Computed values

Within DFT (r2SCAN), SrCaAu2Zn2 (space group P-3m1) (remark: metallic, and in good metals electrons carry most of the heat) is found to have a Pugh's ratio B/G of 3.01, a v_l of 3.21 km s⁻¹, a transverse acoustic velocity of 1.54 km s⁻¹, a v_m of 1.73 km s⁻¹, a Debye temperature T_D of 180 K and a minimum phonon thermal conductivity of 0.43 W m⁻¹ K⁻¹.

Within r²SCAN+U, V2OF5 (space group P1) is found to have a Pugh's ratio B/G of 0.72, a v_l of 4.96 km s⁻¹, a transverse acoustic velocity of 3.46 km s⁻¹, a v_m of 3.76 km s⁻¹, a Debye temperature T_D of 483 K and a minimum phonon thermal conductivity of 1.2 W m⁻¹ K⁻¹.

Within r²SCAN+rVV10, Ba7SrPd3 (space group Cm) (remark: metallic, and in good metals electrons carry most of the heat) is found to have a Pugh's ratio B/G of 2.33, a v_l of 2.17 km s⁻¹, a transverse acoustic velocity of 1.13 km s⁻¹, a v_m of 1.27 km s⁻¹, a Debye temperature T_D of 104 K and a minimum phonon thermal conductivity of 0.19 W m⁻¹ K⁻¹.

Within DFT (r2SCAN), K2Cu3P4O12F4 (space group P21/c) is found to have a Pugh's ratio B/G of 1.61, a v_l of 4.39 km s⁻¹, a transverse acoustic velocity of 2.56 km s⁻¹, a v_m of 2.84 km s⁻¹, a Debye temperature T_D of 361 K and a minimum phonon thermal conductivity of 0.97 W m⁻¹ K⁻¹.

pyrochlore ytterbium stannate was studied in DFT (r2SCAN), where its Pugh's ratio B/G equals 1.81, its v_l equals 6.20 km s⁻¹, its transverse acoustic velocity equals 3.50 km s⁻¹, its v_m equals 3.89 km s⁻¹, its Debye temperature T_D equals 499 K and its minimum phonon thermal conductivity equals 1.4 W m⁻¹ K⁻¹.

BaS2 (barium disulfide) (space group C2/c) was studied in r²SCAN+rVV10, where its Pugh's ratio B/G equals 2.86, its v_l equals 3.93 km s⁻¹, its transverse acoustic velocity equals 1.92 km s⁻¹, its v_m equals 2.15 km s⁻¹, its Debye temperature T_D equals 208 K and its minimum phonon thermal conductivity equals 0.46 W m⁻¹ K⁻¹.

Within r²SCAN+rVV10, HfTeSe (space group P3m1) is found to have a Pugh's ratio B/G of 1.40, a v_l of 2.82 km s⁻¹, a transverse acoustic velocity of 1.70 km s⁻¹, a v_m of 1.88 km s⁻¹, a Debye temperature T_D of 185 K and a minimum phonon thermal conductivity of 0.38 W m⁻¹ K⁻¹.

BaSrAg2As2 (space group P-3m1) was studied in r²SCAN+rVV10, where its Pugh's ratio B/G equals 1.55, its v_l equals 4.05 km s⁻¹, its transverse acoustic velocity equals 2.38 km s⁻¹, its v_m equals 2.64 km s⁻¹, its Debye temperature T_D equals 266 K and its minimum phonon thermal conductivity equals 0.56 W m⁻¹ K⁻¹.

Within DFT (r2SCAN), TmRuB2 (space group Pnma) (remark: metallic, and in good metals electrons carry most of the heat) is found to have a Pugh's ratio B/G of 1.66, a v_l of 6.02 km s⁻¹, a transverse acoustic velocity of 3.48 km s⁻¹, a v_m of 3.86 km s⁻¹, a Debye temperature T_D of 502 K and a minimum phonon thermal conductivity of 1.4 W m⁻¹ K⁻¹.

Within DFT (r2SCAN), V6MnRu (space group Amm2) (remark: metallic, and in good metals electrons carry most of the heat) is found to have a Pugh's ratio B/G of 2.33, a v_l of 5.77 km s⁻¹, a transverse acoustic velocity of 3.01 km s⁻¹, a v_m of 3.37 km s⁻¹, a Debye temperature T_D of 428 K and a minimum phonon thermal conductivity of 1.2 W m⁻¹ K⁻¹.

C12H8FeN10 (space group C2/m) was studied in r²SCAN+rVV10, where its Pugh's ratio B/G equals 4.47, its v_l equals 4.01 km s⁻¹, its transverse acoustic velocity equals 1.66 km s⁻¹, its v_m equals 1.88 km s⁻¹, its Debye temperature T_D equals 252 K and its minimum phonon thermal conductivity equals 0.82 W m⁻¹ K⁻¹.

Within DFT (r2SCAN), NbW8 (space group I4/mmm) (remark: metallic, and in good metals electrons carry most of the heat) is found to have a Pugh's ratio B/G of 2.06, a v_l of 5.27 km s⁻¹, a transverse acoustic velocity of 2.86 km s⁻¹, a v_m of 3.19 km s⁻¹, a Debye temperature T_D of 376 K and a minimum phonon thermal conductivity of 0.96 W m⁻¹ K⁻¹.